DFT results

Q: What does one-shot HSE06 on r2SCAN+rVV10 orbitals and geometries give for a (111) slab in vacuum with 5 cation layers cleaved from bulk cubic HfO2 (space group P-43m) (at -3% biaxial strain, bare, held to its symmetry) (remark: not checked against measurements; keeps its phase only while its symmetry is held)?
A: The surface energy (mean of both faces, relative to the equally strained crystal) is 0.84 J/m² and the energy relative to the bulk monoclinic (P21/c) phase without strain is 450.0 meV per cation.

Task: estimate the LDA on r2SCAN+rVV10 geometries result for a substrate-free ZrO2 film 6 cation layers thick, cut parallel to the (010) plane of the antipolar Pbca crystal (indexing cell 10.1 Å × 5.3 Å × 5.1 Å, O-to-NH substitution density of 2 per 51 Å² per side) (remark: not checked against measurements).
Answer: surface energy (mean of both faces, relative to the crystal and free NH3 and H2O at 0 K) 2.42 J/m², energy relative to the bulk monoclinic (P21/c) phase and free NH3 and H2O at 0 K 669.7 meV per cation, energy of the crystal that it was cut from relative to the bulk monoclinic (P21/c) phase 26.4 meV per cation and energy change from the bare film (per O replaced by NH, taking up NH3 and giving off H2O, negative if favorable) 0.986 eV

Task: estimate the r2SCAN on r2SCAN+rVV10 geometries result for a free-standing (001) slab of tetragonal (P42/nmc) Hf0.5Zr0.5O2 with 6 cation layers (indexed with a = 3.6 Å, b = 3.6 Å, c = 5.2 Å, alternating Hf/Zr layers, coverage of 2 HCl per 26 Å² surface cell on each side) (remark: not checked against measurements).
Answer: surface energy (mean of both faces, relative to the crystal and free HCl at 0 K) -0.15 J/m², energy relative to the bulk monoclinic (P21/c) phase and free HCl at 0 K 72.7 meV per cation, energy of the crystal that it was cut from relative to the bulk monoclinic (P21/c) phase 113.7 meV per cation and energy change from the bare film (per HCl taken up, negative if favorable) -1.264 eV